Q: What does r2SCAN meta-GGA give for a (001)-oriented Al6NbTi5 surface (space group Immm, No. 71) (d_slab = 17.8 Å)?
A: The D(E) averaged from about 0.2 eV below to about 0.2 eV above EF is 0.735 states/eV per atom.

Task: estimate the DFT (PBEsol) result for the (110) surface of Fe3Co2Pt4Ni (space group Pmm2) (8.6 Å film).
Answer: D(E) averaged from about 0.2 eV below to about 0.2 eV above EF 0.986 states/eV per atom, spin polarisation near the Fermi level -57.53 % and maximum site-projected spin moment 3.061 μ_B

Task: estimate the r2SCAN meta-GGA result for titanium-site lead (site 1 of 4) in HfN7Ti4Zr2 (space group R3m, No. 160) (Pb doping level: 25%).
Answer: D(E) averaged from about 0.4 eV below to about 0.4 eV above EF 0.270 states/eV per atom

Task: estimate the HSE06 hybrid DFT result for RhV15 (space group Pm-3m, No. 221).
Answer: D(E) averaged from about 0.4 eV below to about 0.4 eV above EF 1.123 states/eV per atom

Q: What does HSE12 give for Au substituting for Cu in BaCu2Al3 (space group Cmcm) (1 in 8)?
A: The D(E) averaged from about 0.4 eV below to about 0.4 eV above EF is 0.197 states/eV per atom.

Q: What does EAM (force field) give for a (001)-oriented Ag4Cu3 surface (space group C2/m, No. 12) (d_slab = 22.6 Å)?
A: The surface formation energy is 1.0 J/m2.

Q: What does PBEsol+D3 give for a (100)-oriented MgSe3Zn2 surface (space group I-4m2, No. 119) (d_slab = 6.1 Å) (remark: doubtful: it includes the strain energy of another functional's geometry)?
A: The surface formation energy is 0.7 J/m2.

Q: What does r2SCAN meta-GGA give for a (11-20)-oriented C2Hf3S2Sc surface (space group P3m1, No. 156) (d_slab = 6.7 Å)?
A: The D(E) averaged from about 0.2 eV below to about 0.2 eV above EF is 0.471 states/eV per atom.

Q: What does HSE06 hybrid DFT give for a (11-20)-oriented HgSe4Zn3 surface (space group P3m1, No. 156) (d_slab = 8.1 Å)?
A: The average nearest-neighbor distance is 2.438 Å, the slab thickness between the outermost nuclei is 6.999 Å and the shortest interatomic distance d_min is 2.380 Å.

Task: estimate the r2SCAN meta-GGA result for a (10-10) film of Al3PdSi2Y3 (~12 Å thick, indexed on the ordered crystal's axes).
Answer: D(E) averaged from about 0.2 eV below to about 0.2 eV above EF 0.251 states/eV per atom

Q: What does HSE06 hybrid DFT give for a (11-20) film of Hf3P4Ti (t ≈ 7 Å, outermost P atoms replaced with Sb)?
A: The calculated electronic band gap is 0.0 eV.

Task: estimate the r²SCAN+rVV10 result for a (110)-oriented CoGaTi2 surface (space group P4/mmm, No. 123) (d_slab = 3.9 Å).
Answer: D(E) averaged from about 0.2 eV below to about 0.2 eV above EF 0.868 states/eV per atom

Task: estimate the HISS result for Mg3Pd2RuSn3 (space group P-62m, No. 189) (remark: doubtful).
Answer: D(E) averaged from about 0.2 eV below to about 0.2 eV above EF 0.358 states/eV per atom

Task: estimate the HSE06 hybrid DFT result for the (010) surface of Cs2Cd2SPo2 (space group C2/m) (11.8 Å film).
Answer: conduction band minimum below the vacuum level 2.9 eV

Task: estimate the DFT (PBEsol) result for C8NbTi4VW2 (space group C2/m, No. 12).
Answer: D(E) averaged from about 0.4 eV below to about 0.4 eV above EF 0.364 states/eV per atom and formation energy referenced to the R-3m phases of NbWTi2C4 and VWTi2C4 6.811 meV/atom

Q: What does r²SCAN+SOC give for a neutral Ta vacancy (14-fold site) in Ta3W4 (space group I4/mmm) (35-atom cell, Ta-rich) (remark: doubtful: it includes the strain energy of another functional's geometry)?
A: The E_form is 4.4 eV.

Q: What does PET-OMat-S (machine-learned potential) give for AuPt5V4 (space group P4/mmm, No. 123)?
A: The heat of formation is -0.5 eV per atom.

Q: What does MVS give for Al2Ru3Ti (space group P4/mmm, No. 123)?
A: The D(E) averaged from about 0.4 eV below to about 0.4 eV above EF is 0.610 states/eV per atom.

Task: estimate the HSE06 hybrid DFT result for a (11-20)-oriented GeRuTa surface (space group P-6m2, No. 187) (d_slab = 8.5 Å) (remark: doubtful: it includes the strain energy of another functional's geometry).
Answer: surface formation energy 2.6 J/m2

Q: What does DFT (PBEsol) give for HfMnPd6 (space group P63/mmc, No. 194)?
A: The K0 is 189 GPa.

Q: What does DFT (PBEsol) give for AuTaZn2 (space group Cmmm, No. 65)?
A: The calculated electronic band gap is 0.0 eV.

Q: What does HSE06 hybrid DFT give for a neutral phosphorus interstitial in P3Ti5 (space group P63/mcm, No. 193) (32-atom supercell, P-rich conditions) (remark: doubtful: it includes the strain energy of another functional's geometry)?
A: The E_form is -1.9 eV.

Task: estimate the PBEsol+DMFT result for TiO2-II (space group Pbcn).
Answer: max. long-lived d moment (PM state) 0.056 μ_B and max. d-shell μ_inst 1.155 μ_B

Q: What does DFT (PBEsol) give for a (101)-oriented Ga4ScTa2 surface (space group I4/mmm, No. 139) (d_slab = 12.6 Å)?
A: The D(E) averaged from about 0.2 eV below to about 0.2 eV above EF is 0.597 states/eV per atom.

Task: estimate the PET-OMAD-S (machine-learned potential) result for phosphorus-site carbon (9-fold site) in IrPTi (space group P31m, No. 157) (1-in-9 replacement).
Answer: substitution energy E_sub 3.1 eV

Task: estimate the r²SCAN+SOC result for the (001) surface of MgPd2 (space group Pnma) (16.2 Å film).
Answer: surface formation energy 1.5 J/m2

Q: What does PET-OMat-S (machine-learned potential) give for CoNi2Pt (space group I4/mmm, No. 139)?
A: The Voigt–Reuss–Hill shear modulus is 88.15 GPa, the VRH-averaged elastic modulus E is 226.9 GPa, the stiffness matrix element C11 is 253.9 GPa, the stiffness matrix element C12 is 144.4 GPa, the stiffness matrix element C13 is 139.2 GPa and the stiffness matrix element C33 is 246.4 GPa.

Task: estimate the r2SCAN meta-GGA result for GeK2MgS4 (space group C2, No. 5).
Answer: me* 1.44 m₀

Task: estimate the DFT (PBEsol) result for AgHg2I5 (space group P1, No. 1).
Answer: unit-cell edge length a 7.109 Å, b lattice parameter 7.227 Å and length of lattice vector c 7.807 Å

Task: estimate the DFT (PBEsol) result for a (11-20)-oriented AuInZr surface (space group P63mc, No. 186) (d_slab = 6.9 Å).
Answer: electron work function 4.5 eV

Task: estimate the vdW-DF result for a (11-20)-oriented TaTiW surface (space group P3m1, No. 156) (d_slab = 11.3 Å).
Answer: D(E) averaged from about 0.2 eV below to about 0.2 eV above EF 1.179 states/eV per atom

Q: What does DFT (PBEsol) give for the (110) surface of Ag2SnTe3 (space group Cmc21) (6.7 Å film)?
A: The conduction band minimum below the vacuum level is 4.5 eV.